First-principles data

v2-sregTM run on IrRhZnSn, (110)-cut slab, ca. 9 Å thick, outermost iridium exchanged for cobalt finished: density of states within about 0.2 eV of the Fermi level = 0.400 states/eV per atom, spin polarisation near the Fermi level = -21.72 %, largest spin moment on one atom = 1.311 μB
PET-OMAD-S (machine-learned potential) run on La6Pd9Au3Si2Sb10 (space group #21), two dopants in close proximity finished: interaction energy of the pair (negative for attraction) = -0.325 eV
PBEsol run on MnNbO4 (space group #119), (100) surface plane, d_slab = 5.8 Å (remark: doubtful) finished: largest spin moment on one atom = 3.885 μB
HSE06 run on V3Mo2Pd (space group #123), (110) surface plane, d_slab = 8.7 Å finished: work function = 4.62 eV
r2SCAN+rVV10 run on MoCr7 (space group R-3m), Fe substituting for Cr (site 3 of 3), 1 in 28 (remark: doubtful: it includes the strain energy of another functional's geometry) finished: substitution energy = -5.93 eV
PBEsol run on Hf6ZrC3N4 (space group #12), point defect Va_C (q = 0) (site 1 of 2), supercell of 42 atoms finished: density of states within about 0.4 eV of the Fermi level = 0.229 states/eV per atom
PBEsol run on Pt5Pd3 (space group #166), point defect Ni_Pd, 1 of 12 replaced finished: substitution energy = 0.00 eV
N12 run on RhAu3Cu4 (space group #12) finished: computed band gap = 0.00 eV